First-principles data

Crystal  Symmetry  System  Functional  Remark  Result
wurtzite GaN  P63mc  As on N's site next to a vacancy of Ga, net spin 0 μB at charge -1 and 1 μB at charge -2  HISS  the same atoms are lower as another defect; a lower electronic state was found; one charge is never the lowest (negative U); such values missed their lab check  0 K emission peak width (FWHM) for capture of a VBM hole by the -2 charge state 0.32 eV
monoclinic HfO₂  -  tellurium incorporated on the oxygen sublattice, O site with Hf coordination number 4 and average bond distance 2.20 Å, supercell moment 1 μB for charge +3, 0 μB for charge +2, metastable atomic arrangement for charge +2  HISS  it has rearranged away from the named sites; one charge is never the lowest (negative U); such values missed their lab check  PL band width W(0 K) for electron capture by the +3 state 0.57 eV
α-Al₂O₃  -  cobalt at an interstitial site, spin magnetic moments of 3 and 2 μB in charge states +2 and +1, respectively  HISS  such values missed their lab check  PL band width W(0 K) for electron capture by the +2 state 0.79 eV; 0 K emission peak width (FWHM) for capture of a VBM hole by the +1 charge state 0.80 eV
quartz (SiO₂)  P3₂21  hydrogen-arsenic pair (Hᵢ–As_Si), total magnetization (μB): 1 for q = +1, 0 for q = 0, metastable minimum for q = 0  DFT (r2SCAN)  one charge is never the lowest (negative U); such values missed their lab check  PL band width W(0 K) for electron capture by the +1 state 0.67 eV
Si  -  tin-vacancy complex (V_Si–Sn_Si), spin magnetic moments of 1 and 2 μB in charge states +1 and 0, respectively  DFT (r2SCAN)  it has rearranged away from the named sites; the spin is unsure; depends on the cell's size; such values missed their lab check  PL band width W(0 K) for electron capture by the +1 state 0.06 eV; 0 K emission peak width (FWHM) for capture of a VBM hole by the 0 charge state 0.05 eV
beta-Si₃N₄  P6₃/m  selenium incorporated on the nitrogen sublattice, N site with Si coordination number 3 and average bond distance 1.74 Å, supercell moment 0 μB for charge -1, 1 μB for charge -2, metastable atomic arrangement for charge -1  DD-r2SCAN  it has rearranged away from the named sites; one charge is never the lowest (negative U); such values missed their lab check  PL band width W(0 K) for electron capture by the -1 state 0.50 eV; 0 K emission peak width (FWHM) for capture of a VBM hole by the -2 charge state 0.48 eV
HfZrO4  Pc  W on Hf's site, net spin 2 μB at charge 0 and 3 μB at charge -1  hybrid DFT (HSE06)  the host also self-traps holes; such values missed their lab check  0 K emission peak width (FWHM) for capture of a VBM hole by the -1 charge state 0.47 eV
indium gallium zinc oxide InGaZnO₄  P2/m  tungsten incorporated on the indium sublattice, cation-ordered structure, In site coordinated by 6 O, average distance 2.19 Å, total magnetic moment 0 μB for q = +3 and 1 μB for q = +2  HISS  such values missed their lab check  0 K emission peak width (FWHM) for capture of a VBM hole by the +2 charge state 0.38 eV
zinc-blende SiGe  F4̄3m  nitrogen incorporated on the silicon sublattice, ordered-alloy cell, N↑ − N↓ equivalent to 0 μB with defect charge +1 and 1 μB with defect charge 0  DFT (r2SCAN)  such values missed their lab check  PL band width W(0 K) for electron capture by the +1 state 0.07 eV; 0 K emission peak width (FWHM) for capture of a VBM hole by the 0 charge state 0.07 eV
4H-SiC  P6₃mc  iridium incorporated on the silicon sublattice, Si(h) site, total magnetization 2 μ_B (q = -1) and 3 μ_B (q = -2)  HISS  such values missed their lab check  0 K emission peak width (FWHM) for capture of a VBM hole by the -2 charge state 0.37 eV
aluminum nitride AlN  -  carbon incorporated on the nitrogen sublattice, spin magnetic moments of 1 and 0 μB in charge states 0 and -1, respectively  HISS  this level is far from its measurements; such values missed their lab check  PL band width W(0 K) for electron capture by the 0 state 0.63 eV; 0 K emission peak width (FWHM) for capture of a VBM hole by the -1 charge state 0.59 eV
monoclinic ZrO₂  P2₁/c  rhodium incorporated on the zirconium sublattice, spin magnetic moments of 1 and 0 μB in charge states 0 and -1, respectively  DD-r2SCAN  such values missed their lab check  PL band width W(0 K) for electron capture by the 0 state 0.56 eV